MACE-MPA-0 (machine-learned potential) predicts that rock salt titanium carbide [Fm-3m] (biaxial ε∥ = +1.2%, (001) plane) has a strain energy per atom of 5.862 meV/atom and an average in-plane stress (tensile positive) of 7.458 GPa.
PET-MAD-S 1.6 (machine-learned potential) gives α-Ti [P63/mmc] (-1.6% biaxial strain in the (0001) plane) a strain energy per atom of 5.730 meV/atom and an average in-plane stress (tensile positive) of -3.318 GPa.
AM05 predicts that cesium auride [Pm-3m] (biaxial ε∥ = +1.6%, (110) plane) has a strain energy per atom of 1.770 meV/atom and an average in-plane stress (tensile positive) of 0.473 GPa.
DFT (PBE) gives ZnBeS2 [P3m1] (biaxial ε∥ = -1.5%, (0001) plane) a strain energy per atom of 4.592 meV/atom and an average in-plane stress (tensile positive) of -2.645 GPa.
PET-MAD-S 1.6 (machine-learned potential) gives γ-CuTi-type AgZr (+1.2% [110] uniaxial strain) a strain energy per atom of 1.101 meV/atom and a longitudinal stress in uniaxial tension (+) or compression (−) of 1.540 GPa.
PET-OMAD-S (machine-learned potential) predicts that rock-salt YS [Fm-3m] (+1.6% biaxial strain in the (001) plane, other dimensions held) has a strain energy per atom of 8.009 meV/atom and an average in-plane stress (tensile positive) of 3.776 GPa.
PET-MAD-S 1.6 (machine-learned potential) predicts that zinc blende indium phosphide (biaxial ε∥ = +1.5%, (001) plane) has a strain energy per atom of 2.776 meV/atom and an average in-plane stress (tensile positive) of 1.151 GPa.
DFT-LDA predicts that zinc-blende BP [F-43m] (+2% uniaxial strain along [111]) has a strain energy per atom of 5.745 meV/atom and a longitudinal stress in uniaxial tension (+) or compression (−) of 8.102 GPa.
DFT (PBEsol) predicts that GaAlP2 [P3m1] (+2% uniaxial strain along [0001], other dimensions held) has a strain energy per atom of 4.414 meV/atom and a longitudinal stress in uniaxial tension (+) or compression (−) of 3.465 GPa.
Vashishta (force field) predicts that zinc blende silicon carbide (+3% [111] uniaxial strain) has a strain energy per atom of 9.718 meV/atom and a longitudinal stress in uniaxial tension (+) or compression (−) of 10.02 GPa.
GFN1-xTB (tight binding) gives w-indium nitride (+3.6% equibiaxial strain in (0001), other strain components zero) a strain energy per atom of 22.61 meV/atom and an average in-plane stress (tensile positive) of 5.330 GPa.
PET-MAD-S 1.6 (machine-learned potential) predicts that epsilon-hafnium dihydride [I4/mmm] (biaxial ε∥ = -1.6%, (001) plane) (remark: doubtful: it relaxed to a cell whose proportions differ from the given one's by over 8%) has a strain energy per atom of 0.528 meV/atom and an average in-plane stress (tensile positive) of -0.154 GPa.
Stillinger-Weber (force field) predicts that wurtzite ZnS [P63mc] (+0.8% uniaxial strain along [0001]) has a strain energy per atom of 0.237 meV/atom and a longitudinal stress in uniaxial tension (+) or compression (−) of 0.489 GPa.
r2SCAN meta-GGA predicts that zinc blende ZnTe (biaxial ε∥ = -1.5%, (001) plane) has a strain energy per atom of 2.934 meV/atom and an average in-plane stress (tensile positive) of -1.107 GPa.
MEAM (force field) predicts that Sm-type lithium (shear strain of +1.12% between the [11-20] and [0001] directions) has a strain energy per atom of 0.035 meV/atom and a σ_shear of 0.048 GPa.
PET-OMAD-S (machine-learned potential) gives face-centered cubic aluminum (biaxial ε∥ = -0.5%, (110) plane) a strain energy per atom of 0.368 meV/atom and an average in-plane stress (tensile positive) of -0.733 GPa.